First-principles data

A neutral missing Te atom (V_Te) in a sheet of TiSTe (biaxial strain ε∥ = +3%, cell size 36 atoms) was studied in PBE, where its D(E) averaged from about 0.4 eV below to about 0.4 eV above EF equals 0.468 states/eV per atom, its cell spin magnetic moment equals 0.000 Bohr magnetons and its highest spin magnetic moment among all atomic sites equals 0.000 Bohr magnetons.
Within PBE, ordered NbMoSe2.5Te1.5 (Pm) is found to have a D(E) averaged from about 0.4 eV below to about 0.4 eV above EF of 0.435 states/eV per atom.